Computed values

compound  space group  method  result
rhodium boride Rh5B2  #15  r²SCAN  worst-axis ρ0λ 16.1 ×10⁻¹⁶ Ω m²
scandium platinum silicide Sc2PtSi2  #71  r²SCAN  density of states at the Fermi level with spin-orbit coupling 0.61 per eV per atom; cohesion energy calculated with SO coupling 5.53 eV per atom
strontium nickel osmium oxide Sr3NiOs2O9  #164  r2SCAN+U  average volume per atom 12.3 Å³ per atom
V-Mn-Co compound V6MnCo  #123  r²SCAN  K0 161 GPa
Rb-K-Au-Bi compound Rb3K2AuBi2  #166  r2SCAN+rVV10  formation energy per atom -0.53 eV per atom
La4Ag2N  I4/mmm  r²SCAN  interband contribution to ε2 at 0.5 eV 45; interband contribution to ε2 at 0.75 eV 28; interband contribution to ε2 at 1 eV 25; interband contribution to ε2 at 1.25 eV 17; interband contribution to ε2 at 1.5 eV 16; interband contribution to ε2 at 2 eV 13
cesium copper uranium telluride CsCuUTe4  #11  r2SCAN+rVV10  average Bader charge of Cs 0.76 e; average Bader charge of Cu 0.15 e; average Bader charge of U 1.73 e; average Bader charge of Te -0.66 e
(NH4)4(HTeOF3)(HTeSO5F3)(SO4)  P1  r2SCAN+rVV10  K0 26 GPa
calcium cerium hafnium phosphide Ca2CeHfP4  #10  r²SCAN  number of electrons in occupied 5d states per Ce atom 2.4; number of electrons in occupied 4f states per Ce atom 1.0; centroid of the occupied Ce 4f PDOS (E_VBM = 0) -0.81 eV; number of electrons in occupied 5d states per Hf atom 2.7; number of electrons in occupied 3p states per P atom 4.2; centroid of the occupied P 3p PDOS (E_VBM = 0) -1.88 eV
C11H12N2O3S  #2  r2SCAN+rVV10 shifted to the HSE06 gap  absorption threshold for vertical transitions at α = 1 μm⁻¹ 3.75 eV; calculated absorption onset relative to the band gap 0.09 eV; absorption threshold for vertical transitions at α = 10 μm⁻¹ 4.25 eV; linear absorption coefficient (direct transitions, 589 nm) 0.00 per μm; theoretical maximum power conversion efficiency of a 0.5 μm thick solar cell from direct absorption 0.3 %
Mg-Cr-Sn compound Mg14CrSn  #38  r²SCAN  average QTAIM atomic volume of Mg 14.3 Å3; average QTAIM atomic volume of Cr 49.5 Å3; average QTAIM atomic volume of Sn 48.9 Å3
C22H36N2O8S2  #2  HSE  calculated VBM–CBM gap 3.97 eV
silver scandium hafnium telluride Ag3Sc3HfTe8  #166  r2SCAN+rVV10  formation energy per atom -0.88 eV per atom
Ca-La-Ni-Al compound Ca2LaNi4Al2  #12  r²SCAN  interband contribution to ε2 at 3 eV 9.4; interband contribution to ε2 at 5 eV 3.8
Ta-Ru-Pt compound Ta3RuPt2  #51  r²SCAN  spectral extent of optical hyperbolicity 0.00 eV; average interband dielectric loss factor ε″ over the 800–2500 nm band 49
hafnium sulfide Hf7S12  #2  r²SCAN  elastic stiffness C24 2.0 GPa; elastic stiffness C25 -0.3 GPa; elastic stiffness C26 -0.4 GPa; elastic stiffness C34 0.3 GPa; elastic stiffness C35 0.3 GPa; elastic stiffness C36 -0.3 GPa
barium silver cobalt fluoride Ba2AgCo3F12  #12  r2SCAN+U  energy above the hull (EAH) 51 meV/atom; ρ_calc 5.15 g/cm3
ordered Rb0.5Na0.5Tl2  #191  r²SCAN  interband contribution to ε2 at 3 eV 7.5; interband contribution to ε2 at 5 eV 3.8
barium platinum zinc germanide Ba2Pt4Zn3Ge  #115  r²SCAN  real permittivity ε′ at 633 nm -7.4; imaginary dielectric function ε2(633 nm) 16
Mg-Ru-Pd-Sn compound MgRuPdSn  #216  r²SCAN  K0 153 GPa
Nb-Ir-Ga compound Nb14IrGa  #65  r²SCAN  worst-axis ρ0λ 14.9 ×10⁻¹⁶ Ω m²
Ti2Pd2Ag2InAl  P-4m2  r²SCAN  worst-axis ρ0λ 28.2 ×10⁻¹⁶ Ω m²
bismuth nickel oxide BiNiO4  #109  r2SCAN+U  shear modulus G 56.8 GPa; Young's modulus 151 GPa; Poisson ratio (ν) 0.33; ρ_calc 7.82 g/cm3; bulk modulus 138 GPa; universal elastic anisotropy (AU) 4.9
manganese(II) tetrafluoroborate (Mn(BF4)2)  #62  r2SCAN+U  magnetization M 0.00 μB/atom
TiCo10B3  Fm-3m  r²SCAN  plasma energy 2.75 eV; r.m.s. Fermi speed 2.04 ×10⁵ m/s; resistivity–mean free path product (ρλ) 18.8 ×10⁻¹⁶ Ω m²; transport spin polarization 74 %
Ac6CmO12  #148  r²SCAN  conduction-band density-of-states effective mass 4.5 m₀; conduction band effective density of states Nc at 300 K 2.4e+20 cm^-3; CB1–CB2 separation within the CBM spin channel 0.00 eV; energy offset to the CBM of the other spin channel 1.74 eV; hole effective mass mp* 7.2 m₀; valence-band density-of-states effective mass 13 m₀
tetragonal strontium tungstate  -  r²SCAN  average QTAIM atomic volume of Sr 16.4 Å3; average QTAIM atomic volume of W 10.4 Å3; average QTAIM atomic volume of O 15.3 Å3
KSb3O4Br2  #38  r²SCAN  average QTAIM atomic volume of K 17.9 Å3; average QTAIM atomic volume of Sb 19.0 Å3; average QTAIM atomic volume of O 13.7 Å3; average QTAIM atomic volume of Br 33.3 Å3
Sc-Co-Sn compound Sc3Co2Sn4  #12  r²SCAN  shear modulus G 40.6 GPa; Young's modulus 104 GPa; Poisson ratio (ν) 0.29; ρ_calc 6.57 g/cm3; bulk modulus 80.3 GPa; universal elastic anisotropy (AU) 1.0
SrBF5  #15  r²SCAN  electron effective mass along a direction 2° from [101] 0.72 m₀; conduction-band effective mass normal to that direction 0.65 m₀
Sb3As2  #166  r2SCAN+rVV10  density of states at the Fermi level with spin-orbit coupling 0.45 per eV per atom
InPS4  #14  r2SCAN+rVV10  effective mass of holes at 5° to the c-axis 1.0 m₀; mh* along b 2.5 m₀; hole eff. mass (5° from bc-plane normal) 13 m₀